Crystal  Space group  System  Method  Remark  Result
hexagonal TaN (tantalum nitride)  P-62m  Ar interstitial, Ar at its preferred site, with 4 Ta and 6 N in its coordination shell  r2SCAN  -  vibrational energy ħω of Ar in the fixed host (lowest of three modes) 50 meV; vibrational energy ħω of Ar in the fixed host (middle of three modes) 51 meV; vibrational energy ħω of Ar in the fixed host (highest of three modes) 55 meV
gaseous SiMe2Br2  -  name: dibromodimethylsilane  binary-encounter-Bethe (BEB) theory on G0W0 levels//ωB97X-D3(BJ)  not checked against measurements  total electron-impact ionization cross section at 12 eV 0.704 Å²; total electron-impact ionization cross section at 15 eV 3.08 Å²; total electron-impact ionization cross section at 20 eV 7.62 Å²; total electron-impact ionization cross section at 30 eV 13.4 Å²; total electron-impact ionization cross section at 50 eV 17.5 Å²; total electron-impact ionization cross section at 70 eV 17.9 Å²
monoclinic zirconium dioxide  -  Cl substitutional on O complexed with a H interstitial, charge -1, spin 1/2, on the O site with 3 Zr at a mean 2.09 Å, about C1 symmetry, nucleus: Zr with 6 O at 2.04 to 2.38 Å, 1 H at 2.11 Å and 1 Cl at 2.73 Å, 3.56 Å from the atom with the most spin  r2SCAN on HSE06 geometries  hardly checked against measurements for such a metal; much of the isotropic part may be the PAW potential's error; the isotropic part is numerically unsure by about 3 MHz; the orbital term is left out, and may be large; the isotropic part lacks core polarization; in a test radical the isotropic part was over 25% off the all-electron value  isotropic ⁹¹Zr hyperfine coupling a 5.68 MHz
HfN  Fm-3m  Cr migration by the vacancy mechanism, on Hf's site, paired with a vacancy of Hf, rich limits set by the pure elements or spontaneous vacancies, ignoring other compounds  PBEsol on r2SCAN geometries  the same calculation in r2SCAN missed its lab check; diffusion in real samples may be far faster  activation energy of diffusion with equilibrium vacancies (Hf-rich) 5.12 eV; activation energy of diffusion with equilibrium vacancies (N-rich) 3.23 eV
Ag_3 supported on β-Si3N4 (10-10) with 4.5 NH2 per nm² and 4.5 NH per nm²  -  lowest-energy geometry found, no chemical reaction with the support  r2SCAN+rVV10  this method missed its lab check  binding energy per atom against isolated adatoms (positive if bound) 1.08 eV; energy per atom relative to the bulk metal 1.37 eV; binding energy per atom against free atoms (positive if bound) 1.80 eV
bare α-Al2O3(1-102)  -  ordered monolayer of the phosphonic acid C10H6F17O3P (R-PO(OH)2 → RPO3H* + H*, R = 1H,1H,2H,2H-perfluorodecyl, H* on a surface anion), 3.08 molecules per nm², 3 per cell  BEEF-vdW on rev-vdW-DF2 geometries  not checked against measurements; protons moved, so the layer isn't quite the equation's product  reaction energy per molecule (from the uncoated surface and the gas, negative if favourable) -4.30 eV
SiO2(101) (α-cristobalite, 4.9 single silanols/nm²)  -  reaction O-NbF4* + H2O → O-NbF3(OH)* + HF (co-reactant's ligand exchange; following O-H* + NbF5 → O-NbF4* + HF; the grafted Nb is bonded to one O and one OH of the surface), 1.63 nm² surface cell  HSE06-D3(BJ)//r2SCAN+rVV10 with a ωB97M-V cluster correction  not checked against measurements  adsorption energy before reaction (negative if bound) -0.85 eV; reaction energy (from the separated reactants to the separated products) 0.44 eV; reaction energy (from the separated reactants to the adsorbed products, before desorption) 0.01 eV; desorption energy of the gaseous product 0.43 eV
5-coordinated surface site of ScF3 (100)  -  ligand transfer F* + Al(CH3)3 → CH3* + AlF(CH3)2, which hands CH3 to a top Sc atom (originally bonded to 5 F; already with 1 CH3 in place of as many F), surface unit cell of 1.62 nm²  rev-vdW-DF2//r2SCAN+rVV10  not checked against measurements  adsorption energy before reaction (negative if bound) -1.49 eV; reaction energy (from the separated reactants to the separated products) 1.30 eV; reaction energy (from the separated reactants to the adsorbed products, before desorption) -0.55 eV; desorption energy of the gaseous product 1.85 eV
amorphous In-Ga-Zn-O (In:Ga:Zn = 3:1:2)  -  O atom (bonded to 2 In and 1 Ga; 3.39 Å from the defect) at an O vacancy with one H 2.0 Å away (charge -1; as H on metal; the missing O was bonded to 3 In; the metals nearest to the vacant site are In at 1.7 Å, In at 1.7 Å, In at 2.2 Å, Ga at 3.6 Å and Ga at 3.6 Å)  HSE06 on r2SCAN geometries  such values missed their lab check; a learned potential made the glass; metals trap two of the electrons, and in HSE06 such forms are almost never as stable as charge +1  quadrupole coupling C_Q of ¹⁷O 5.97 MHz
C on Si's site near the interface of nitrided SiO2 on the polar faces of 4H-SiC  -  5.8 Å into the 4H-SiC from interface 1, the Si face, (0001), of 4H-SiC against nitrided SiO2  r2SCAN  one site in one model; one charge is only metastable; the same calculation in HSE06 missed its lab check  transition level above valence band of 4H-SiC (+1/0) -0.28 eV; transition level above valence band of 4H-SiC (0/-1) 2.95 eV; transition level above valence band of 4H-SiC (0/-2) 2.96 eV; transition level above valence band of 4H-SiC (-1/-2) 2.96 eV
silicon–hydrogen bond cleavage in SiH(OH)2-H by HF under aqueous conditions  -  explicit solvation by 3 further H2O, 1 mol dm⁻³ etchant, by an associative mechanism  ωB97M-V/C-PCM//B3LYP-D4  this method missed its lab check; the change with temperature is unreliable  log10 of the Eyring rate per bond in s⁻¹ (80 °C, 1 mol/L of etchant) 0.8
bare β-Ga2O3(010)  -  Cl atom (in Cl4Si2; bonded to Si; one of 4 alike) of reacted Si2Cl6 (split into Cl4Si2 (on O) and 2 × Cl (on Ga)), coverage 0.73 per nm²  HSE06 ΔSCF on r2SCAN+rVV10 geometries  not checked against measurements; the surface is metastable, as it has a lower form; other products may be lower  core-level Cl 2p3/2 binding-energy shift (relative to Cl bonded to Si in gaseous Si2Cl6) -1.48 eV
zinc-blende GaAs  F-43m  Pt on Ga's site, charge 0, spin 3/2, about Td symmetry, nucleus: As with 4 Ga at 2.45 to 2.46 Å, 10.12 Å from the atom with the most spin, mean of 12 alike  r2SCAN on HSE06 geometries  the ground state is unsure; the isotropic part lacks core polarization; in a test radical the isotropic part was over 25% off the all-electron value  isotropic ⁷⁵As hyperfine coupling a 4.81 MHz; axial ⁷⁵As hyperfine coupling b (A∥ = a + 2b) 0.82 MHz
substitutional N on an O site with added F near the amorphous SiO2/amorphous InGaZnO4 interface  -  distance from interface 1 into the amorphous InGaZnO4: 1.3 Å  HSE06  one site in one model; its depth differs with its charge  net spin moment (charge state +6) 0.00 μB
the reactant complex of the gas-phase insertion Al(CH3)2Cl + GeH2 → Al(GeH2CH3)(CH3)Cl  -  singlet  ωB97M-V//ωB97X-D3(BJ)  not checked against measurements  enthalpy at 298 K relative to the separated reactants -104.0 kJ/mol
amorphous ternary oxide containing indium and zinc in a mole ratio of 1 to 2  -  O atom (bonded to 1 In and 3 Zn at 1.91 to 2.40 Å), defect-free, melt-quenched sample 3  LAK on r2SCAN geometries  such values missed their lab check; a learned potential made the glass  quadrupole coupling C_Q of ¹⁷O 2.94 MHz
the reaction CH2CH* → CH2* + CH* on Al/Cu-terminated θ-CuAl2(101)  -  -  rev-vdW-DF2  this method missed its lab check; the barrier may be too low, as DFT didn't follow the whole path  activation barrier from the adsorbed reactant 1.37 eV
zircon-type hafnium silicate  -  B substitutional on Si complexed with a Si-on-Hf antisite defect, charge 0, spin 1/2, about C1 symmetry, nucleus: Hf with 8 O at 2.00 to 2.49 Å, 2.49 Å from the atom with the most spin  DD-PBE0 on HSE06 geometries  a lower, rearranged state exists; the isotropic part lacks core polarization  isotropic ¹⁷⁷Hf hyperfine coupling a -12.6 MHz; axial ¹⁷⁷Hf hyperfine coupling b (A∥ = a + 2b) -0.59 MHz
monoclinic HfO2  P21/c  Mg on Hf's site next to W on Hf's site, charge +1, spin 1/2, about C1 symmetry, nucleus: Hf with 7 O at 2.03 to 2.21 Å, 2.17 Å from the atom with the most spin  PBEsol on HSE06 geometries  this charge is never the stable one  net spin on the atom (in its Voronoi cell) -0.011 electrons
cubic CdTe (cadmium telluride)  F-43m  stretched equally in all directions within (111), thickness unconstrained  RPBE  past the first instability in r2SCAN  mean in-plane true stress (at 16% biaxial strain) 4.71 GPa; mean in-plane true stress (at 18% biaxial strain) 4.76 GPa; mean in-plane true stress (at 20% biaxial strain) 4.75 GPa; mean in-plane true stress (at 22% biaxial strain) 4.67 GPa; mean in-plane true stress (at 24% biaxial strain) 4.56 GPa
gas-phase dissociative electron attachment e⁻ + Nb(OMe)3 → Nb(OMe)2⁻ + OCH3  -  -  CCSD(T)//ωB97X-D3(BJ)  not checked against measurements  thermochemical threshold energy at 0 K 3.74 eV
amorphous In-Ga-Zn-O (In:Ga:Zn = 3:1:1)  -  O atom (bonded to 3 In and 1 Ga; 3.48 Å from the defect) at an O vacancy (charge 0; the missing O was bonded to 4 In; nearest metals In at 1.8 Å, In at 2.1 Å, In at 2.4 Å, In at 2.6 Å and In at 3.8 Å)  r2SCAN  not checked against measurements; a learned potential made the glass; with the core hole its sign may differ  initial-state O 1s binding-energy shift (relative to its element's mean in the defect-free film) 0.59 eV; initial-state O 1s binding-energy shift (relative to the same atom without the defect) 0.04 eV
HfZrO4  Pc  W on Hf's site next to a vacancy of Zr, polar orthorhombic phase, Hf and Zr in alternate (001) planes, charge -3, spin 1/2, about C1 symmetry, nucleus: Zr with 7 O at 2.04 to 2.25 Å, 3.47 Å from the atom with the most spin  r2SCAN on HSE06 geometries  -  net spin on the atom (in its Voronoi cell) 0.005 electrons
an O vacancy holding one H in amorphous In-Sn-Zn oxide (In:Sn:Zn = 4:1:1)  -  mean over sites, Fermi level at the conduction band minimum, against ½O2 and ½H2  HSE06 (relaxed in HSE06)  a learned potential made the glass; not checked against measurements  formation energy (charge +1) 2.51 eV
rhombohedral ZnInGaO4 (indium gallium zinc oxide)  R3m  Al substitutional on Ga, ordered approximant, 1×10²⁶ neutral defects/m³  r2SCAN + T-matrix and Boltzmann transport  this method missed its lab check; the real, disordered material conducts heat much less well  mean phonon-defect scattering rate from the mass change alone (1.5 THz) 0.19 ns⁻¹; mean phonon-defect scattering rate from the mass change alone (4 THz) 2.5 ns⁻¹
gaseous Mo(NtBu)Br  -  name: bromo(tert-butylimido)molybdenum  binary-encounter-Bethe (BEB) theory on G0W0 levels//ωB97X-D3(BJ)  not checked against measurements  electron-impact ionization rate coefficient (Maxwellian electrons, kT = 2 eV) 9.4e-16 m³/s; electron-impact ionization rate coefficient (Maxwellian electrons, kT = 3 eV) 6.6e-15 m³/s; electron-impact ionization rate coefficient (Maxwellian electrons, kT = 5 eV) 3.8e-14 m³/s; electron-impact ionization rate coefficient (Maxwellian electrons, kT = 10 eV) 1.8e-13 m³/s
one additional O atom incorporated in an amorphous Ti38B25N37 matrix  -  in one cell, at the highest saddle of the easiest endless path, with nearby atoms B 1.49, B 1.69, B 1.73, Ti 2.04, Ti 2.61 Å away  r2SCAN  a learned potential made the glass  Bader charge of O -1.56 e; rough partial volume of O 8.1 Å³; change in the cell's magnetic moment on adding O 1.22 μB; largest displacement of a host atom (one of B) 0.44 Å
the gas-phase ligand exchange PtHF5 + AlH3 → PtH2F4 + AlH2F  -  -  ωB97X-D3(BJ)  a species has a lower, rearranged form  reaction entropy at 298 K and 1 bar 13.9 J/(mol K); zero-point contribution to the reaction enthalpy 9.4 kJ/mol
amorphous ternary oxide containing gallium and zinc in a mole ratio of 1 to 1  -  O atom (bonded to 2 Ga and 1 Zn; 3.11 Å from the defect) at an O vacancy (charge +2; the missing O was bonded to 2 Ga and 1 Zn; nearest metals Ga at 3.0 Å, Zn at 3.0 Å, Ga at 3.0 Å, Ga at 3.0 Å and Ga at 3.7 Å)  LAK on r2SCAN geometries  such values missed their lab check; a learned potential made the glass; includes a lasting rearrangement of the glass  quadrupole coupling C_Q of ¹⁷O 4.67 MHz
amorphous In-Ga-Zn oxide (In:Ga:Zn = 4:2:3)  -  Ga atom (bonded to 4 O and 1 H; to 4 O without the defect; 1.76 Å from the defect) at an O vacancy with one H 3.7 Å away (charge -1; as H on metal; the missing O was bonded to 1 In, 1 Ga and 2 Zn; the metals nearest to the vacant site are Zn at 1.6 Å, In at 2.0 Å, In at 2.2 Å, Zn at 2.3 Å and Ga at 3.0 Å)  LAK on r2SCAN geometries  such values missed their lab check; a learned potential made the glass; it may ionize in a larger cell; metals trap two of the electrons, and in HSE06 such forms are almost never as stable as charge +1  quadrupole coupling C_Q of ⁷¹Ga 9.9 MHz
polar o-HfO2 with 6.25% of the cations replaced by La and 1.56% of the O sites left vacant as compensation  -  (001) film, 0% biaxial strain, Hf30La2O63 SQS cell, single domain, axis 1 = long axis, axis 3 ∥ P (fluorite reference)  PBEsol  not checked against measurements  piezoelectric constant e33 -1.39 C/m²; piezoelectric constant e31 -1.56 C/m²; piezoelectric constant e32 -1.45 C/m²; piezoelectric constant e15 -0.29 C/m²; piezoelectric constant e24 0.61 C/m²
ZrS2-supported ZrSSe layer (Se-Zr-S bottom to top) in AbC AbC registry  -  registry given bottom first, anions in caps, strained to a shared lattice constant a  rev-vdW-DF2  not checked against measurements  valence band maximum relative to the vacuum above -5.953 eV; conduction band minimum relative to the vacuum above -5.461 eV